First-principles data

* Ru(0001)-p(2×2)-O (θ = 1/4, hcp sites), surface Ru atom (bonded to H and 9 Ru, and to N and Si of the adsorbate; 1.1 Å below the adsorbate-free surface's top heavy atom; one of 2 alike) beside reacted trisilylamine (split into H4NSi3 (on O and Ru) and 5 × H (on Ru)), coverage 0.99 per nm²: PBEsol ΔSCF on r2SCAN+rVV10 geometries (remark: its lab check passed, but had no case like this; other products may be lower) binding energy E_b of the ruthenium 3d5/2 level with respect to the Fermi energy after calibration to one experimental line 279.90 eV, Ru 3d5/2 binding energy shift relative to the substrate peak -0.09 eV
* clean RuAl(110), surface Ru atom (bonded to 6 Al and 4 Ru, and to F of the adsorbate; level with the adsorbate-free surface's top heavy atom) beside intact adsorbed WF6, coverage 1.00 per nm²: r2SCAN ΔSCF on r2SCAN+rVV10 geometries (remark: its lab check passed, but had no case like this; partly dissociated, with a bond stretched by over 18%; its calibration, in a metal, may not carry over; at best metastable, as a reacted form is lower) binding energy E_b of the ruthenium 3d5/2 level with respect to the Fermi energy after calibration to one experimental line 278.63 eV